DFT results

Crystal  Symmetry  System  Method  Distance from the O atom to its nearest neighbour, Sb (charge 0) [Å]  Displacement of the O atom from the lattice site (charge 0) [Å]
orthorhombic Sb2Se3  Pnma  O on Se's site, on the 4c site with 3 Sb neighbours at a mean 2.76 Å  hybrid DFT (HSE06)  2.01  0.70